Calculated properties

| Compound | Space group | System | expt. | Functional | Result |
|---|---|---|---|---|---|
| rock-salt LiCl | Fm-3m | -2% biaxial strain in the (001) plane | unstrained LiCl (rock salt, Fm-3m): band gap 9.4 eV (mostly low-temperature values) | HSE06@PBE | calculated band gap 7.88 eV |
| HgBa2CuO4 | P4/mmm | +3% biaxial strain in the (001) plane | - | MACE-MPA-0 (machine-learned potential) | energy relative to the unstrained cell 14.39 meV/atom; mean in-plane stress, positive in tension 3.843 GPa |